We ran LAK ΔSCF on r2SCAN geometries on an O atom (of a hydroxyl; neighbours Zn at 2.05 Å (which has 5 O), Zn at 2.08 Å (5 O), In at 2.34 Å (5 O); H at 0.973 Å; 0.97 Å from the defect) at interstitial H (charge +1; as a hydroxyl; nearest metals Zn at 2.5 Å, Zn at 2.6 Å, In at 2.7 Å, Zn at 2.9 Å and Zn at 3.0 Å) in a-InGaZnO4 cooled at a rate of 3 × 10¹² K/s (remark: a learned potential made the glass; without the cell's charged background, about 0.2 eV higher per unit of positive charge) and found that its XPS chemical shift ΔE_b of the O 1s level relative to its mean in the defect-free film is 1.59 eV.

When an O atom (neighbours In at 2.04 Å (which has 4 O), In at 2.06 Å (5 O), In at 2.09 Å (5 O); 2.54 Å from the defect) at an O vacancy (charge 0; the missing O was bonded to 2 In and 1 Ga; nearest metals Ga at 1.6 Å, In at 2.2 Å, In at 2.6 Å, Ga at 3.0 Å and In at 3.6 Å) in amorphous In-Ga mixed oxide with a molar In-to-Ga ratio of 3:1 is calculated with HSE06 ΔSCF on r2SCAN geometries (remark: not checked against measurements; a learned potential made the glass), the XPS chemical shift ΔE_b of the O 1s level relative to its mean in the defect-free film is 0.10 eV.

When an O atom (in C3H7O2Si; bonded to C; accepting 2 H bonds from O) of the adsorbed product of the step O-SiMe2(NMe2)* + HCOOH → O-SiMe2(O2CH)* + HNMe2 (earlier: SiMe2(NMe2)2 binds at O-H and loses NMe2 as HNMe2) on α-cristobalite SiO2(101) with 4.9 single silanols per nm² (coverage 0.61 per nm²) is calculated with PBEsol ΔSCF on r2SCAN+rVV10 geometries (remark: not checked against measurements; the product may have lower forms), the O 1s binding energy shift relative to O bonded to C in gas-phase HCOOH is -0.09 eV.

When an O atom (neighbours Ga at 1.86 Å (which has 5 O), Ga at 1.90 Å (5 O), Ga at 1.91 Å (4 O)) in Ga2O3 (amorphous) (quenched, defect-free, sample ID 1) is calculated with HSE06 ΔSCF on r2SCAN geometries (remark: not checked against measurements; a learned potential made the glass), the XPS chemical shift ΔE_b of the O 1s level relative to its mean in the defect-free film is -0.10 eV.

We ran r2SCAN ΔSCF on an O atom (neighbours Zn at 1.95 Å (which has 5 O), In at 2.05 Å (5 O), In at 2.05 Å (5 O); 2.61 Å from the defect) at an O vacancy holding one H (charge +1; as H on metal; the missing O was bonded to 3 In; nearest metals In at 2.0 Å, In at 2.3 Å, In at 2.5 Å, Zn at 3.6 Å and In at 3.7 Å) in amorphous In-Ga-Zn oxide (In:Ga:Zn = 3:1:2) (remark: not checked against measurements; a learned potential made the glass; without the cell's charged background, about 0.2 eV higher per unit of positive charge) and found that its XPS chemical shift ΔE_b of the O 1s level relative to its mean in the defect-free film is -0.83 eV.

When an O atom (in CHO; bonded to C, and to Ir of the surface) of reacted HCHO (split into CHO (on Ir) and H (on Ir)) on uncovered (111) face of iridium (at a coverage of 0.98/nm²) is calculated with PBEsol ΔSCF on r2SCAN+rVV10 geometries (remark: not checked against measurements; other products may be lower), the O 1s core-electron binding energy shift (ΔCEBE) relative to O bound to C in an isolated HCHO molecule once the adsorbate-free substrate's work function is added is -2.80 eV.

When a vacancy of O next to interstitial H in wurtzite ZnO (P63mc) (charge +1, atom: O with 4 Zn at 1.91 to 2.02 Å, 3.2 Å from the defect) is calculated with HSE06 ΔSCF on r2SCAN geometries (remark: such values missed their lab check; the H fills the vacancy), the O 1s XPS chemical shift relative to the defect-free host is 0.61 eV.

When an O atom (bonded to 1 Si at 1.61 Å and 1 Ta at 2.02 Å with an angle of 132°; 2.1 Å into the amorphous SiO2 from the electrode's outer plane) in a stack of metal-insulator-metal stack (amorphous SiO2, TaN(001) electrodes, O excess of 4.0 atoms/nm²) is calculated with LAK ΔSCF on r2SCAN geometries (remark: atoms' shifts narrowly missed their lab check; one small model of the interface; the shift's zero is unsure by a few tenths of an eV), the ΔE_B(O 1s) relative to the a-SiO2 average taken 3–5.5 Å from the metal electrode is -1.59 eV.

We ran LAK ΔSCF on r2SCAN geometries on an O atom (of a hydroxyl; neighbours Zn at 2.03 Å (which has 4 O), In at 2.25 Å (6 O), In at 2.33 Å (6 O); H at 0.971 Å; 0.97 Å from the defect) at interstitial H (charge +1; as a hydroxyl; nearest metals Zn at 2.4 Å, Zn at 2.6 Å, In at 2.7 Å, In at 2.9 Å and Zn at 3.0 Å) in amorphous indium gallium zinc oxide with an atomic ratio of In:Ga:Zn = 5:1:6 (remark: a learned potential made the glass; without the cell's charged background, about 0.2 eV higher per unit of positive charge) and found that its XPS chemical shift ΔE_b of the O 1s level relative to its mean in the defect-free film is 2.16 eV.

When an O atom (bonded to C and Al, and to Al of the surface) of intact adsorbed AlMe2(OiPr) on bare, unpassivated (0001) surface of the α polymorph of Al2O3 (at a coverage of 0.73/nm²) is calculated with HSE06 ΔSCF on r2SCAN+rVV10 geometries (remark: not checked against measurements; at best metastable, as a reacted form is lower), the ΔE_B(O 1s) relative to gas-phase Al(CH3)2(OiPr) (O bonded to C and Al) is 0.63 eV.

We ran r2SCAN ΔSCF on HSE06 geometries on an O atom (bonded to 2 Si at 1.63 Å with an angle of 128°; 3.2 Å from the defect's centre; 2.1 Å into the amorphous SiO2 from the interface) at an O dangling bond (backed by one Si) with Cl in place of the O (charge 0; 4.0 Å into the amorphous SiO2 from the interface) in a stack of SiO2 on Si(001) (remark: atoms' shifts narrowly missed their lab check; one small model of the interface) and found that its change in the same atom's O 1s binding energy on introducing the defect is -0.29 eV.

We ran PBEsol ΔSCF on r2SCAN geometries on the oxygen-oxygen pair (O_N–O_N) in BN (boron nitride) (F-43m, No. 216) (charge 0, atom: O with 3 B at 1.53 to 1.54 Å, part of the defect) (remark: such values missed their lab check) and found that its O 1s BE shift referenced to the oxygen-on-nitrogen defect with charge +1 is -1.66 eV.

We ran HSE06 ΔSCF on r2SCAN+rVV10 geometries on an O atom (in HO2; bonded to H and O, and to Hf of the surface) of reacted H2O2 (split into HO2 (on Hf) and H (on O)) on clean monoclinic HfO2(-111) slab (at a coverage of 0.76/nm²) (remark: not checked against measurements; other products may be lower; less sure, as electrons probably drifted into a level that the hole pulls down) and found that its O 1s core-level shift with respect to O bound to H and another O in gaseous H2O2 is -2.04 eV.